PBEsol predicts that tetragonal Co3Ni2 (#123) (+0.75% equibiaxial strain in (110)) has an atomic volume of 10.5 Å3/atom.

HSEsol+SOC gives MoIrSi (Pnma) (on the lattice of MoCoSi) an average DOS within approximately ±0.4 eV of the Fermi level of 0.430 states/eV per atom.